Computed values

Calculations on Sr2Ba5 (space group R-3m) with r2SCAN+D4 yield a formation enthalpy of 0.00 eV per atom.

With MS1, we obtain for Mo2S2TeSe (space group Imm2) (remark: doubtful: it includes the strain energy of another functional's geometry) a formation enthalpy of -0.51 eV per atom.

Calculations on RhIrLa2B2N2 (space group P-4m2) with r2SCAN+SOC (remark: doubtful: it includes the strain energy of another functional's geometry) yield a formation enthalpy of -1.24 eV per atom.

With r²SCAN, we obtain for Mg2CdHgSe4 (space group Cm) a formation enthalpy of -0.98 eV per atom.

Calculations on ZnMgSrSb2O8 (space group P3) with MS2 yield a formation enthalpy of -1.90 eV per atom.

Calculations on Sn3AgNi12 (space group P4/mmm) with rev-vdW-DF2 (remark: doubtful: it includes the strain energy of another functional's geometry) yield a formation enthalpy of -0.08 eV per atom.

Calculations on SnAg2S2Se (space group Cmc21) with vdW-DF3-opt1 (remark: doubtful: it includes the strain energy of another functional's geometry) yield a formation enthalpy of -0.24 eV per atom.

With HSE06, we obtain for TlNa4I5 (space group Immm) a formation enthalpy of -1.33 eV per atom.

Calculations on Sn2In2RuMn (space group P4212) with BEEF-vdW (remark: doubtful: it includes the strain energy of another functional's geometry) yield a formation enthalpy of 0.00 eV per atom.

With GGA-PBEsol, we obtain for Pt2OCl2 (space group I41/amd) a formation enthalpy of -0.30 eV per atom.

Calculations on Mo3V (space group Immm) with HSE06 (remark: doubtful: it includes the strain energy of another functional's geometry) yield a formation enthalpy of -0.11 eV per atom.

Calculations on an ultrathin sheet of Bi4Sb2S2Te7 (space group P1) (1 layer) with rVV10 yield a formation enthalpy of -0.15 eV per atom.